Simulation summary

monoclinic gallium oxide, Li replacing Ga complexed with Zn replacing Ga (LiGa–ZnGa), charge 0, spin 1/2, on the Ga site with 4 O at a mean 1.84 Å and the Ga site with 4 O at a mean 1.84 Å, about C1 symmetry, nucleus: Ga with 4 O at 1.82 to 1.87 Å, 1.87 Å from the atom with the most spin by r2SCAN on HSE06 geometries (remark: the isotropic part lacks core polarization; in a test radical the isotropic part was over 25% off the all-electron value) → ⁶⁹Ga isotropic hyperfine coupling -77.2 MHz, anisotropic part (A∥ − a_iso)/2 of the ⁶⁹Ga hyperfine interaction 1.44 MHz
gallium nitride, Mn replacing Ga complexed with P replacing N (MnGa–PN), charge +1, spin 3/2, about Cs symmetry, nucleus: Ga with 4 N at 1.93 to 1.98 Å, 3.28 Å from the atom with the most spin, mean of 2 alike by PBEsol on HSE06 geometries (remark: the isotropic part lacks core polarization) → ⁶⁹Ga isotropic hyperfine coupling 35.7 MHz, anisotropic part (A∥ − a_iso)/2 of the ⁶⁹Ga hyperfine interaction 2.04 MHz